First-principles data

With r²SCAN, we obtain for In4O9Sb2 (Pbam) a ρ of 6.12 g/cm³, an energy relative to competing phases of 69 meV/atom and a cohesive energy of 4.32 eV/atom.